With DFT-HSE06, we obtain for CsHg2GaF6 (I-4, tetragonal) a calculated minimum direct band gap of 4.60 eV, a ρ of 5.21 g/cm³ and a formation energy ΔEcp relative to the most competing phases of 167 meV per atom.
Calculations on Na5Cu4O9 (P-1, triclinic) with DFT-r2SCAN (remark: the magnetic order is undecided) yield a maximum on-site magnetic moment of 0.59 μB, a volume magnetization μ0M of 0.18 T and a lowest energy among non-FM spin configurations, referenced to FM of 0.0 meV per magnetic atom.
Calculations on HgTlSi5As3 (R3m, rhombohedral) with r2SCAN+rVV10 yield a bulk elastic modulus of 29 GPa.
Calculations on ZrBeB (P63/mmc, hexagonal) with DFT-r2SCAN yield a magnetization M of 0.00 μB per atom.
With r2SCAN+rVV10, we obtain for YAgS2 (I41md, tetragonal) a formation energy per atom of -1.55 eV atom⁻¹.
With DFT-r2SCAN, we obtain for Ti2OsIr5B (P4/nmm, tetragonal) a formation energy per atom of -0.70 eV atom⁻¹.
With DFT-r2SCAN, we obtain for CePt2O6 (P-31m) a formation energy per atom of -1.61 eV atom⁻¹.
Calculations on Ag2MgGeS4 (I-42m, tetragonal) with DFT-r2SCAN yield a magnetization M of 0.00 μB per atom.
Calculations on GdPt3Hg6 (P-6m2, hexagonal) with a learned potential, which relaxed it where DFT didn't yield a MLIP-optimized volume of 20.62 Å3/atom, a formation energy after relaxation with a machine-learned potential only of -0.289 eV atom⁻¹ and an E_hull (ML potential only, no DFT relaxation) of 121 meV per atom.
Calculations on CoPO4·H2O (P-1, triclinic) with r2SCAN+U yield a magnetization M of 0.00 μB per atom.
With DFT-PBE, we obtain for Ni8As (I4/mmm, tetragonal) a maximum on-site magnetic moment of 0.41 μB, a volume magnetization μ0M of 0.31 T, an absolute spin polarisation at the Fermi level of 54 % and a lowest energy among non-FM spin configurations, referenced to FM of 10 meV per magnetic atom.
With DFT-r2SCAN, we obtain for UCoGa5 (P4/mmm) a magnetization M of 0.00 μB per atom.
With r2SCAN+rVV10, we obtain for K5Na3Pt4As8 (Amm2, orthorhombic) a ρ of 6.29 g/cm³, a formation energy ΔEcp relative to the most competing phases of 43 meV per atom, a cohesion energy of 3.41 eV atom⁻¹ and a density of states at the Fermi energy of 0.11 per eV per atom.
With DFT-r2SCAN, we obtain for MoRu2Zn (Fm-3m, cubic) a ρ of 10.78 g/cm³, a formation energy ΔEcp relative to the most competing phases of -26 meV per atom, a cohesion energy of 5.04 eV atom⁻¹ and a density of states at the Fermi energy of 0.19 per eV per atom.
With r2SCAN+rVV10, we obtain for CsAu3O2 (P-3m1, trigonal) a bulk elastic modulus of 16 GPa.
With DFT-r2SCAN, we obtain for MnBe2 (P63/mmc) (no spin) a bulk elastic modulus of 201 GPa.
With DFT-HSE06, we obtain for Cs2AgI (R-3m, rhombohedral) a formation energy per atom of -0.78 eV atom⁻¹.
With DFT-r2SCAN, we obtain for W4CoC2P2 (P-4m2, tetragonal) a formation energy per atom of -0.10 eV atom⁻¹.
Calculations on K6VAsTe3 (P63mc) with r2SCANh yield a formation energy per atom of -1.04 eV atom⁻¹.
With DFT-r2SCAN, we obtain for Rb2Sr4PbBi2 (I4/mmm, tetragonal) a magnetization M of 0.00 μB per atom.
Calculations on Na2TiSbO5F (Pc, monoclinic) with DFT-r2SCAN yield a bulk elastic modulus of 133 GPa.
With DFT-r2SCAN, we obtain for L12 Mg3In a volume per atom of 22.2 Å3/atom.
With RPBE against the same mixture, we obtain for Zr6Pt16Si7 (Fm-3m, cubic) (compare: mixture) a RPBE formation energy with respect to the mixture of competing phases of 50 meV per atom.
Calculations on RaPdF4 (Cmc21, orthorhombic) with DFT-HSE06 yield a calculated band gap Eg of 3.73 eV.